Calculated properties

| Formula | Space group | Case | Method | Remark | Result |
|---|---|---|---|---|---|
| vacuum-separated Hf0.5Zr0.5O2 (011) slab containing 8 cation planes and constructed from the nonpolar orthorhombic structure (space group Pbcn) | - | indices defined for lattice constants 4.9, 5.7, 5.2 Å, hafnium and zirconium occupying alternate planes, nothing adsorbed | r²SCAN+rVV10 | not checked against measurements | surface stress along the cell's 4.95 Å edge (positive if tensile) -2.42 N/m; surface stress perpendicular to the cell's 4.95 Å edge (positive if tensile) -0.75 N/m; magnitude of the shear surface stress along the cell's 4.95 Å edge 0.09 N/m |
| amorphous Al2O3 with 7.2 OH per nm² | - | reaction O-H* + MoO2Cl2 → O-MoO2Cl* + HCl at a full inhibitor layer of chlorotrimethylsilane (bound by SiMe3Cl + H* → SiC3H9* + HCl; 2.7 per nm²), less one molecule per cell,, 1.11 nm² cell, gas at 10 Pa | transition-state theory on optB88-vdW//r²SCAN+rVV10 | not checked against measurements; one patch of a glass that a learned potential made; the slab has a lower form; with estimated vibrations | Arrhenius activation energy of the reaction from the adsorbed state (400 °C) 1.09 eV; log10 of the rate constant of the reaction from the adsorbed state in s⁻¹ (400 °C) 5.1; log10 of the reverse rate constant in s⁻¹ (400 °C) 8.0; Arrhenius activation energy of desorption of the gaseous product (400 °C) 0.39 eV; log10 of the rate constant of desorption of the gaseous product in s⁻¹ (400 °C) 12.7; log10 of the reaction probability per collision (400 °C) -4.2 |
| amorphous In-Zn mixed oxide with a molar In-to-Zn ratio of 1:3 | - | In atom (bonded to 6 O; 3.74 Å from the defect) at an O vacancy holding one H (charge -1; as H on metal; the missing O was bonded to 1 In and 3 Zn; nearest metals In at 1.4 Å, Zn at 1.8 Å, Zn at 2.1 Å, Zn at 2.7 Å and Zn at 3.3 Å) | HSE06 on r²SCAN geometries | such values missed their lab check, which had only other elements; a learned potential made the glass; it may ionize in a larger cell; metals trap two of the electrons, and in HSE06 such forms are almost never as stable as charge +1 | quadrupole coupling C_Q of ¹¹⁵In 71 MHz |
| a shorted capacitor of tetragonal (P4mm) PbTiO3 (001) between RuO2-ended SrRuO3(001) electrodes | - | 17 cation planes thick, ending in PbO, at -1% biaxial strain, cubic perovskite SrRuO3 strained to fit the film, abrupt single-domain model | r²SCAN+rVV10 | not checked against measurements | out-of-plane strain in the film's middle (relative to the bulk at the same in-plane lattice) -2.9 %; mean out-of-plane polar cation-anion offset in the bulk 0.47 Å |
| ZrO2 (polar orthorhombic Pca2₁) doped with In on 6.25% of the cation sublattice and charge-balanced by vacancies on 1.56% of O sites | - | σ = 0, Zr30In2O63 SQS (one configuration), homogeneous P reversal through Pbcm, O anions traversing the metal planes | GGA-PBEsol | not checked against measurements | switching barrier 147.4 meV per formula unit; energy of the reversed state relative to the start, with the dopants left in place 10.9 meV per formula unit; spontaneous polarization (half the charge switched along c) 67.0 μC/cm² |
| tungsten | Im-3m, No. 229 | free-standing 1.11 nm thick (100) film, 7 atomic layers thick, [011] transport direction, T = 300 K | r²SCAN | not checked against measurements; the relaxation wasn't fully converged; magnetic here, unlike the bulk, perhaps spuriously; functionals differ widely on its moments | ballistic conductance per width (Fermi level shifted by -0.2 eV) 12.2 G₀/nm; ballistic conductance per width (Fermi level shifted by -0.1 eV) 12.2 G₀/nm; ballistic conductance per width (Fermi level shifted by +0.1 eV) 13.7 G₀/nm; ballistic conductance per width (Fermi level shifted by +0.2 eV) 13.6 G₀/nm |
| amorphous Si2N2O network | - | reaction Si-N + HBr → Si-Br + H-N of one molecule with one Si-N bond, at one 1.87 Å bond picked for a low product, with the attacked Si bonded to 1 O and 3 N, and the leaving N to 3 Si at angles of 89° and 153° to the bond, in the product | r²SCAN+rVV10 | a learned potential made the glass | distance from the attacked Si to the leaving N 3.08 Å; distance from the attacked Si to the molecule's Br 2.27 Å; distance from the molecule's Br to the transferred H 3.28 Å; distance from the leaving N to the transferred H 1.01 Å |
| Te on Se's site in free-standing monolayer InSe | - | - | HSE | not checked against measurements | formation energy when neutral (from solid Te and solid Se) 0.43 eV |